When the (0001) surface of α-Al2O3 with 2.9 HCl per nm² adsorbed on the clean surface (simulation cell with a 1.37 nm² cross-section parallel to the surface) is calculated with HSE06//r²SCAN+rVV10, the highest occupied state of the slab relative to the vacuum level is -8.89 eV and the E_CBM − E_vac of the slab is -3.20 eV.

We ran r²SCAN+rVV10 on the removal of one surface atom as H2O(g) on hydroxylated β-Ga2O3(010) surface (initially 5.8 terminal OH nm⁻² and 5.8 bridging OH nm⁻²) at an adsorbed HCl coverage of 5.8 nm⁻² (simulation cell with a 1.37 nm² cross-section parallel to the surface) (remark: not checked against measurements; a rebuilt layer, which a real surface needn't reach; an upper bound) and found that its lowest removal energy found among the sites, with any ligands supplied by the surface is 1.03 eV.